Crystal; Symmetry; Case; experiment; Theory; Remark; Result
Pd₄S; #114; +3.6% uniaxial strain along [100]; "unstrained Pd4S (P-421c): density 10.27 g/cm³ (single crystal, 298 K); unstrained Pd4S (tetragonal, Pd4Se type, P-421c): a = 5.115, c = 5.59 Å"; r2SCAN meta-GGA; -; "c-axis lattice parameter 5.530 angstrom; ρ 10.09 g/cm^3; nearest-neighbor distance averaged over all atoms 2.367 angstrom; shortest S–neighbor distance in the first coordination shell 2.349 angstrom; distance from S to its farthest first-shell neighbor 2.503 angstrom; mean ε_trans -1.203 %"
Se₂S; #5; +1.2% biaxial strain in the (010) plane; -; r²SCAN+D3(BJ); -; "c-axis lattice parameter 4.865 angstrom; ρ 3.971 g/cm^3; nearest-neighbor distance averaged over all atoms 2.231 angstrom; shortest Se–neighbor distance in the first coordination shell 2.231 angstrom; distance from Se to its farthest first-shell neighbor 2.388 angstrom; out-of-plane strain ε_⊥ for the (010) orientation -1.510 %"
Cu₂WBr₆; #148; -; -; rVV10; doubtful; "c-axis lattice parameter 18.45 angstrom; ⟨d⟩ from the W site to its 6 NNs 2.582 angstrom"
RbCl2F; P4/mmm; +1% uniaxial strain along [100]; -; HSE06 hybrid DFT; -; "c-axis lattice parameter 7.003 angstrom; ρ 2.593 g/cm^3; nearest-neighbor distance averaged over all atoms 2.344 angstrom; shortest Cl–neighbor distance in the first coordination shell 2.029 angstrom; distance from Cl to its farthest first-shell neighbor 2.029 angstrom; mean ε_trans -0.205 %"
CsNaOsO₄; #82; -1% biaxial strain in the (100) plane; -; r2SCAN meta-GGA; -; "c-axis lattice parameter 7.963 angstrom; ρ 4.216 g/cm^3; nearest-neighbor distance averaged over all atoms 2.050 angstrom; shortest Na–neighbor distance in the first coordination shell 2.310 angstrom; distance from Na to its farthest first-shell neighbor 2.325 angstrom; out-of-plane strain ε_⊥ for the (100) orientation 0.756 %"
LaPdGe2Si; I4mm; +1% biaxial strain in the (100) plane; -; r2SCAN meta-GGA; -; "c-axis lattice parameter 9.849 angstrom; ρ 7.052 g/cm^3; nearest-neighbor distance averaged over all atoms 2.609 angstrom; shortest Ge–neighbor distance in the first coordination shell 2.508 angstrom; distance from Ge to its farthest first-shell neighbor 2.635 angstrom; out-of-plane strain ε_⊥ for the (100) orientation -1.230 %"
RbScGeCl6; P312; -2.25% biaxial strain in the (10-10) plane; -; HSE06 hybrid DFT; doubtful: two programs disagree under PBEsol; c-axis lattice parameter 7.102 angstrom
chalcopyrite AgInS₂; -; -1% uniaxial strain along [100]; "unstrained AgInS2 (chalcopyrite, I-42d): density 5 g/cm³ (X-ray); unstrained AgInS2 (chalcopyrite, L.T., I-42d): a = 5.828, c = 11.19 Å (298 K)"; HSE06 hybrid DFT; -; "c-axis lattice parameter 11.40 angstrom; ρ 4.805 g/cm^3; nearest-neighbor distance averaged over all atoms 2.501 angstrom; shortest S–neighbor distance in the first coordination shell 2.475 angstrom; distance from S to its farthest first-shell neighbor 2.579 angstrom; mean ε_trans 0.415 %"
Ti2Bi; I4/mmm; +1% biaxial strain in the (100) plane; -; r2SCAN meta-GGA; -; "c-axis lattice parameter 14.41 angstrom; ρ 8.201 g/cm^3; nearest-neighbor distance averaged over all atoms 2.927 angstrom; shortest Bi–neighbor distance in the first coordination shell 2.927 angstrom; distance from Bi to its farthest first-shell neighbor 2.980 angstrom; out-of-plane strain ε_⊥ for the (100) orientation -1.435 %"
RbLi2Bi; R-3m; -; -; GGA-PBEsol; doubtful; c-axis lattice parameter 18.15 angstrom
Al₂SiS; #122; -1% uniaxial strain along [100]; -; r2SCAN meta-GGA; -; "c-axis lattice parameter 11.28 angstrom; ρ 2.202 g/cm^3; nearest-neighbor distance averaged over all atoms 2.404 angstrom; shortest S–neighbor distance in the first coordination shell 2.415 angstrom; distance from S to its farthest first-shell neighbor 2.420 angstrom; mean ε_trans 0.353 %"
Cu₄As; #87; +2.4% uniaxial strain along [110]; -; r2SCAN meta-GGA; -; "c-axis lattice parameter 3.670 angstrom; ρ 8.689 g/cm^3; nearest-neighbor distance averaged over all atoms 2.545 angstrom; shortest As–neighbor distance in the first coordination shell 2.549 angstrom; distance from As to its farthest first-shell neighbor 2.660 angstrom; mean ε_trans -0.892 %"
Cd2B; P-3m1; -; -; r2SCAN meta-GGA; doubtful: two programs disagree under PBEsol; c-axis lattice parameter 11.15 angstrom
PtNi; R-3m; -0.5% biaxial strain in the (11-20) plane; -; r2SCAN meta-GGA; -; "c-axis lattice parameter 12.65 angstrom; ρ 15.85 g/cm^3; nearest-neighbor distance averaged over all atoms 2.618 angstrom; shortest Ni–neighbor distance in the first coordination shell 2.618 angstrom; distance from Ni to its farthest first-shell neighbor 2.711 angstrom; out-of-plane strain ε_⊥ for the (112̄0) orientation 0.399 %"
MgBiO₃; #148; -2% biaxial strain in the (10-10) plane; -; HSE06 hybrid DFT; -; "c-axis lattice parameter 14.66 angstrom; ρ 7.190 g/cm^3; nearest-neighbor distance averaged over all atoms 2.048 angstrom; shortest Bi–neighbor distance in the first coordination shell 2.079 angstrom; distance from Bi to its farthest first-shell neighbor 2.345 angstrom; out-of-plane strain ε_⊥ for the (101̄0) orientation 1.559 %"
Al₂Se₅; #87; -1% uniaxial strain along [100]; -; r2SCAN meta-GGA; -; "c-axis lattice parameter 6.414 angstrom; ρ 4.262 g/cm^3; nearest-neighbor distance averaged over all atoms 2.452 angstrom; shortest Se–neighbor distance in the first coordination shell 2.415 angstrom; distance from Se to its farthest first-shell neighbor 2.677 angstrom; mean ε_trans -0.007 %"